OOH* → OH* + O* on Pt(111) by optB88-vdW//rev-vdW-DF2 (remark: the same calculation in rev-vdW-DF2 missed its lab check; no saddle was found on the path) → activation energy along the proposed path, from the adsorbed reactant 0.00 eV
O(2×1)/Mo(110) with threefold-hollow adsorption at θ_O = 0.5, C atom (in C12H27HfO3; bonded to 3 H and C; one of 9 alike) of reacted Hf(OtBu)4 (split into C12H27HfO3 (on O) and C4H9O (on Mo)), coverage 0.55 × 10¹⁴ cm⁻² by PBEsol ΔSCF on r2SCAN+rVV10 geometries (remark: its lab check passed, but had no case like this; other products may be lower) → E_B(C 1s) (E_F = 0, calibrated to one experimental line) 284.59 eV
bare Au(111), ordered monolayer of the phosphonic acid C11H25O4P (R-PO(OH)2 → RPO3H* + ½ H2, R = 11-hydroxyundecyl), 3.43 molecules per nm², 1 per cell by r2SCAN+rVV10 on rev-vdW-DF2 geometries (remark: not checked against measurements; without the herringbone reconstruction) → ΔE_rxn per molecule (vs uncoated surface + gas, negative if favourable) -1.46 eV, substrate work function before coating 5.26 eV
gaseous TiCl2(NH2), name: amidodichlorotitanium by binary-encounter-Bethe (BEB) theory on G0W0 levels//ωB97X-D3(BJ) (remark: not checked against measurements) → total ionisation cross section σ_ion for 10 eV electrons 0.0583 Å², total ionisation cross section σ_ion for 12 eV electrons 0.280 Å², total ionisation cross section σ_ion for 15 eV electrons 2.22 Å², total ionisation cross section σ_ion for 20 eV electrons 5.43 Å², total ionisation cross section σ_ion for 30 eV electrons 9.54 Å², total ionisation cross section σ_ion for 50 eV electrons 12.7 Å²
hydrolysis of the Si–O bond in the SiO2 cluster model Si(OH)F2-OSiH3 by H2O in aqueous solution, no extra explicit waters, [etchant] = 1 mol/L, alternative (non-lowest) associative route by LC-ωPBE-D3(BJ)/SMD//B3LYP-D4 (remark: this method missed its lab check; the vibrations don't confirm a saddle) → ΔG‡ at 25 °C (maximum rise in G from the reactants or any prior minimum) 119.2 kJ mol⁻¹
bare monoclinic HfO2(001), ordered monolayer of the carboxylic acid C12H25NO2 (R-COOH → RCOO* + H*, R = 11-aminoundecyl, H* on a surface anion), 3.79 molecules per nm², 1 per cell by rev-vdW-DF2 (remark: this kind of calculation missed its lab check; includes a rearrangement of the surface) → molecular layer thickness, taken as the vertical distance from the uncoated surface's top atom to the layer's top atom, H not counted 11.2 angstrom
atomic I adsorbed on Ru/Si-terminated CsCl-type RuSi(110) precovered with 2.1 tmm per nm², 0.97 nm² cell, tmm: trimethylenemethane by RPBE//rev-vdW-DF2 (remark: the same calculation in rev-vdW-DF2 missed its lab check on clean surfaces) → ΔE_ads (negative for stable adsorption) -2.04 eV, adsorption energy difference from the bare surface (positive if weaker) 0.08 eV
single iridium adatom at an A-type step, with its square microfacet, on Pd(111) by transition-state theory on RPBE with PBEsol's prefactor (remark: the same calculation in r2SCAN+rVV10 missed its lab check on barriers; the adatom is metastable, as it's lower once it enters or rearranges the surface; functionals disagree on its spin; the slab's magnetism may be an artefact) → hopping rate per path along the step edge, at its foot, at 25 °C 9.5 s⁻¹, hopping rate per path along the step edge, at its foot, at 100 °C 2000 s⁻¹, hopping rate per path along the step edge, at its foot, at 250 °C 870000 s⁻¹, hopping rate per path along the step edge, at its foot, at 400 °C 2.5e+07 s⁻¹
glassy Ga2O3, Ga atom (neighbours O at 1.84, 1.87, 1.95 and 2.31 Å; H at 1.67 Å; nearest metal Ga at 3.15 Å; 1.67 Å from the defect) at an O vacancy holding one H (charge +1; as H on metal; the missing O was bonded to 3 Ga; nearest metals Ga at 1.7 Å, Ga at 2.1 Å, Ga at 2.3 Å, Ga at 3.3 Å and Ga at 3.3 Å) by DFT (r2SCAN) (remark: such values missed their lab check; a learned potential made the glass) → ⁷¹Ga quadrupolar coupling constant C_Q -21.7 MHz, η (EFG) 0.32
amorphous Si46N32C26H28 (SiCN:H, [H] = 21 at.%), reaction Si-N + H2 → Si-H + H-N of one molecule with one Si-N bond, a single typical 1.79 Å bond between the attacked Si (bound to 4 N) and the leaving N (bound to 3 Si, angles to the bond 115° and 124°) by transition-state theory on r2SCAN+rVV10 (remark: not checked against measurements; the glass is a bond-switching model; this glass's gap and easiest reactions may be those of defects; no tunnelling or back reaction) → lg k at 400 °C (rate constant k in s⁻¹, reactant molecule already beside the bond) -1.9, log10 per-bond rate (s⁻¹, equilibrated with 1 bar of gas, 400 °C) -12.0, lg k at 900 °C (rate constant k in s⁻¹, reactant molecule already beside the bond) 4.1, log10 per-bond rate (s⁻¹, equilibrated with 1 bar of gas, 900 °C) -4.1
F⁻-induced In–N bond scission in the InN model cluster InCl2(H2O)-NHIn(OH)2(H2O) in water, 3 extra explicit H2O, [etchant] = 1 M, incoming ligand coordinates to the metal first by LC-ωPBE-D3(BJ)/SMD//B3LYP-D4 (remark: this method missed its lab check; the change with temperature is unreliable; the metal has fewer neighbors than in many solids, so may react far more easily than its film; the metal may hold too few waters; ωB97M-V's barriers on metals are below measured ones; forms with a further bridge, which can be much lower, were left out) → log10(k_Eyring/s⁻¹) per bond at 80 °C with 1 mol/L etchant 1.9
Si3H8* → SiH3SiH2SiH2* + H* on Mo3Si(110), Si-terminated, 3.7 PF3 nm⁻² precoverage, A = 1.35 nm² by harmonic transition-state theory on RPBE//rev-vdW-DF2 (remark: the layer rearranges into a higher form than its reference, and a lower one may exist; the reactant is unbound in this method, so this means little) → log10(k_f/s⁻¹) at 200 °C 12.3, log10(k_f/s⁻¹) at 300 °C 12.5, log10(k_f/s⁻¹) at 400 °C 12.6
4H-SiC [P63mc], Cl on C's site next to interstitial O, 4H polytype, charge +1, Cs symmetry, local vibrational mode: the only one, an asymmetric Si-O-Si stretch by RPBE at r2SCAN's lattice (remark: the structure may be metastable in r2SCAN; may depend on the cell's size and k-points) → mode frequency (harmonic) 1052 cm-1
gaseous PCl2(NCO), name: dichloro(isocyanato)phosphine by binary-encounter-Bethe (BEB) theory on G0W0 levels//ωB97X-D3(BJ) (remark: not checked against measurements) → total ionisation cross section σ_ion for 100 eV electrons 13.8 Å², total ionisation cross section σ_ion for 200 eV electrons 11.0 Å², total ionisation cross section σ_ion for 500 eV electrons 6.48 Å², total ionisation cross section σ_ion for 1000 eV electrons 3.93 Å²
amorphous In-Ga oxide (In:Ga = 1:2), O vacancy holding one H (charge 0; as H on metal; the missing O was bonded to 1 In and 2 Ga; nearest metals Ga at 1.8 Å, Ga at 1.9 Å, In at 2.5 Å, In at 3.3 Å and Ga at 3.4 Å) by HSE06 on r2SCAN geometries (remark: not checked against measurements; a learned potential made the glass; this form is never the stable one in HSE06) → RMS field spread σ_B of the whole In, Ga and H EPR hyperfine pattern about its center of gravity 118.0 mT, overall ESR hyperfine broadening from In, Ga and H nuclei (standard deviation σ, single dominant nucleus excluded) 74.8 mT, participation ratio (PR) of the spin density as a fraction of a roughly 180-atom cell 0.039
perovskite SrTiO3:Nd,Al (4 Nd_Sr + 4 Al_Ti per 8 f.u.), one SQS, relaxed to zero stress, SG Cc, axes pseudocubic with a ≤ b ≤ c, single-domain state at 0 K, constant-strain by r2SCAN+rVV10 with PBEsol's Born charges and ε∞ (remark: this method missed its lab check; omits the quantum motion that keeps real SrTiO3 non-polar) → large-signal permittivity along a over ±1 MV/cm 41.2, polarization change ΔP along a under 1 MV/cm applied in the dielectrically stiffer sense 3.55 μC/cm2, energy-storage density W at E = 1 MV/cm (E ∥ a, stiffer sense) 1.75 J/cm³, P_ind at 1 MV/cm along the more polarizable of +a and −a 3.57 μC/cm2, energy stored per unit volume at 1 MV/cm along a, in the more easily polarised sense 1.78 J/cm³
amorphous InGaZnO4, O atom (bonded to 3 In and 1 Zn; 2.85 Å from the defect) at an O vacancy with one H 2.4 Å away (charge -1; as H on metal; the missing O was bonded to 3 In and 1 Ga; the metals nearest to the vacant site are Ga at 1.4 Å, In at 1.9 Å, In at 2.1 Å, In at 2.5 Å and Ga at 3.4 Å) by HSE06 on r2SCAN geometries (remark: such values missed their lab check; a learned potential made the glass; it may ionize in a larger cell; metals trap two of the electrons, and in HSE06 such forms are almost never as stable as charge +1) → ¹⁷O quadrupolar coupling constant C_Q 3.60 MHz
GaN, S_N-V_N pair, charge +1, spin 1/2, about C1 symmetry, nucleus: Ga with 4 N at 1.94 to 1.95 Å, 3.16 Å from the atom with the most spin by r2SCAN on HSE06 geometries → C_Q(⁶⁹Ga) 5.06 MHz, atomic spin population (Voronoi partitioning) 0.010 electrons
Ge, Al_Ge-Sb_Ge pair, at the measured lattice, charge 0, C3v symmetry, atom: the defect's Al, with 3 Ge and 1 Sb as neighbours by DFT (r2SCAN) → on-site force constant along the stiffest axis (all other atoms fixed) 12.2 eV/Å², on-site IFC (intermediate axis, other atoms fixed) 12.2 eV/Å², on-site force constant along the softest direction (all other atoms fixed) 9.53 eV/Å²
missing In atom near the Al2O3/InP(001) interface, In-terminated on the InP side, 0.2 Å into the InP from interface 1, the upper cation-terminated (001) face of InP against Al2O3, at a site bonded to 3 O + 2 P, Fermi level at the VBM of InP, against tetragonal In by HISS (remark: one site in one model; includes a wider rearrangement of the stack; not converged with the cell's size; a hybrid's energy for a metal is a doubtful reference; not checked against measurements) → defect formation energy in charge state -1 6.45 eV
Ir(111)-(2×2) with 0.25 ML of O in fcc sites, C atom (bonded to O and 3 C) of intact adsorbed tBuOH, coverage 0.98 × 10¹⁴ cm⁻² by r2SCAN ΔSCF on r2SCAN+rVV10 geometries (remark: not checked against measurements) → core-level C 1s binding-energy shift (relative to C bonded to O and 3 C in gaseous tBuOH, after adding the adsorbate-free surface's work function) -0.23 eV, initial-state part of the C 1s shift (relative to C bonded to O and 3 C in gaseous tBuOH, after adding the adsorbate-free surface's work function) 1.66 eV, final-state (screening) part of the C 1s shift (relative to C bonded to O and 3 C in gaseous tBuOH, after adding the adsorbate-free surface's work function) -1.89 eV
h-BN [P6_3/mmc, no. 194], Al_B-C_B pair, at the measured lattice, charge 0, spin 1/2, about C1 symmetry, nucleus: B with 3 N at 1.41 to 1.49 Å, 2.58 Å from the atom with the most spin by hybrid DFT (HSE06) (remark: in a test radical the isotropic part was over 25% off the all-electron value) → isotropic ¹¹B hyperfine coupling constant 3.02 MHz, dipolar hyperfine coupling T of ¹¹B (A∥ = a_iso + 2T) 2.47 MHz
HCO* dissociation into CH* + O* on ScSi(010) (Sc/Si termination, c < a < b setting) by rev-vdW-DF2 (remark: not checked against measurements) → energy change of the surface reaction, each species adsorbed on its own -0.88 eV
(001)-oriented polar orthorhombic Hf0.5Zr0.5O2 (space group Pca2_1) between short-circuited oxygen-terminated RuO2(100) electrodes, 8 cation planes thick, ordered alloy, rutile RuO2 strained to fit the film, abrupt single-domain model, polarization counted from cubic fluorite, with 1/2 O removed and 1/2 N added for each outermost cation at its top interface, polarized toward the top interface, at the interface that the polarization points away from by r2SCAN+rVV10 (remark: not checked against measurements; an electrode reconstructed; the film became distorted at an interface; the film reconstructed here) → areal density of Hf(film)–Ru(electrode) contacts 6.3 per nm², minimum distance between Hf in the film and Ru in the electrode 3.05 angstrom, mean contact distance between the film's hafnium and the electrode's ruthenium atoms 3.20 angstrom
B4C [Cm, no. 8], K_i defect by DFT (r2SCAN) (remark: this charge state isn't settled) → d_min(K–C), q = -1 2.24 angstrom, d_min(K–C), q = -2 2.24 angstrom
α-Al2O3 [R-3c], interstitial Rh, in its lowest form at each charge by hybrid DFT (HSE06) (remark: not checked against measurements) → lowest diagonal component of the elastic dipole tensor in its principal axes, for charge state +3 and a Fermi level at the valence band edge (positive if it swells the crystal) 13.1 eV, second-largest principal value of the elastic dipole tensor P_ij at q = +3 with the Fermi level at the valence band edge (positive sign for expansion) 13.1 eV, most positive principal value of the elastic dipole tensor for charge state +3, Fermi level pinned at the VBM (positive for an expansive defect) 58.0 eV
cubic CaF2, F_i defect, μ_tot(q = +1) = 0 μB, μ_tot(q = 0) = 1 μB by HISS + one-dimensional multiphonon theory with HSE06 coupling (remark: the spin is unsure; may be a broken-symmetry spin state; one vibration describes it poorly; the carrier changes its orbital on the way; such values missed their lab check badly, and real capture can be far faster) → direct multiphonon hole capture cross-section at room temperature, charge state 0 3.5e-21 cm²
β-Si3N4, C_Si-Ti_Si pair, charge -1, spin 1/2, about Cs symmetry, nucleus: Si with 4 N at 1.67 to 1.75 Å, 3.01 Å from the atom with the most spin, mean of 2 alike by DD-PBE0 on HSE06 geometries (remark: the isotropic part lacks core polarization) → A_iso(²⁹Si) -17.6 MHz, axial spin-dipolar term b of the ²⁹Si A-tensor (A∥ = a_iso + 2b) -1.40 MHz
reaction [V(H2O)6]³⁺ + C5H7O2⁻ ⇌ [V(C5H7O2)(H2O)4]²⁺ + 2 H2O in aqueous solution, ligand, in any protonation state: acetylacetonate by PBE0-D3(BJ)/SMD//B3LYP-D4 with no outer waters (remark: the same calculation in ωB97M-V/SMD missed its lab check; the method's mean absolute error on like measurements is 10.0 log units) → binding constant expressed as log10 K at 25 °C 27.2
indium gallium oxide (amorphous, 2 In per 1 Ga), In atom (neighbours O at 2.24, 2.24, 2.26, 2.28, 2.31 and 2.36 Å; H at 1.91 Å; nearest metal Ga at 3.33 Å; 1.91 Å from the defect) at an O vacancy holding one H (charge +1; as H on metal; the missing O was bonded to 4 In; nearest metals In at 2.0 Å, In at 2.3 Å, In at 2.4 Å, In at 2.5 Å and In at 3.3 Å) by DFT (r2SCAN) (remark: not checked against measurements; a learned potential made the glass; includes a lasting rearrangement of the glass; without the cell's charged background, about 0.2 eV higher per unit of positive charge; with the core hole its sign may differ) → In 1s BE shift (initial state only) vs. mean In BE of the defect-free film 0.51 eV, change in the atom's initial-state In 1s binding energy on introducing the defect 0.28 eV
non-crystalline SiO2 bearing 4.1 fluorine atoms per nm², etch step (*O)2SiF2 + CF2(g) → (*O)SiF2-CF2-*O (CF2 inserting into the Si-O back bond; once the site has reacted with 1 HF), site with one Si having initial d(Si–F) = 1.56, 1.57 Å and d(Si–O) = 1.60, 1.60 Å, breaking the 1.60 Å bond, cell area 1.45 nm² by RPBE//r2SCAN+rVV10 (remark: not checked against measurements; an adsorbed atom ends beneath the surface; one patch of a glass that a learned potential made; one site of one small amorphous model; the surface is metastable, as it has a lower form) → net energy change from non-interacting reactants to product at the preferred site among those tested -0.40 eV
gaseous Mo(NtBu)H2, name: (tert-butylimido)dihydridomolybdenum by binary-encounter-Bethe (BEB) theory on G0W0 levels//ωB97X-D3(BJ) (remark: not checked against measurements) → total ionisation cross section σ_ion for 70 eV electrons 20.3 Å², total ionisation cross section σ_ion for 100 eV electrons 19.6 Å², total ionisation cross section σ_ion for 200 eV electrons 15.4 Å², total ionisation cross section σ_ion for 500 eV electrons 9.01 Å², total ionisation cross section σ_ion for 1000 eV electrons 5.44 Å²